an O vacancy near the interface of SiO2 on 4H-SiC(1-100), 5.5 Å into the amorphous SiO2 from interface 1, at a site bonded to 2 Si | TASK (remark: one site in one model; the same calculation in HSE06 missed its lab check) | transition level above valence band of 4H-SiC (+2/0) 0.33 eV